Simulation summary

According to r²SCAN on HSE06 geometries, a substitutional C impurity at the N site adjacent to a substitutional Y impurity at the Al site (C(N)–Y(Al)) in aluminium nitride (charge 0, spin 1/2, about C3v symmetry) has a net spin on all the Al atoms of 0.03 electrons, a net spin on all the C atoms of 0.69 electrons, a net spin on all the N atoms of 0.17 electrons and a net spin on all the Y atoms of 0.10 electrons. At the hybrid DFT (HSE06) level, a substitutional Si impurity at the Al site adjacent to the O self-interstitial (Si(Al)–Oᵢ) in α-aluminum(III) oxide (charge 0, spin 1/2, about C1 symmetry) (remark: this charge is never the stable one) shows a net spin on all the Al atoms of -0.02 electrons, a net spin on all the O atoms of 1.01 electrons and a net spin on all the Si atoms of 0.00 electrons.